Formula  Symmetry  Functional  B$_0$ [GPa]
Ca$_3$Pd$_{15}$Bi$_2$  P6$_3$/mmc  r²SCAN  120
TiRu$_4$Ga$_5$  P$\bar{3}$m1  r²SCAN  167
Zr$_9$Ta$_3$Pd$_{32}$Al$_{14}$  Cmm2  r²SCAN  171
Li$_3$In$_3$GeTe$_4$Se$_4$  P$\bar{4}$  r²SCAN+rVV10  26
MgZr2N3  Immm  r²SCAN  225
BaCe2O4  Pnma  r²SCAN  95
Pd$_5$Te$_6$  P$\bar{3}$1m  r²SCAN  77
Zn$_{14}$InGa$_3$O$_{20}$  P2$_1$/m  r²SCAN  156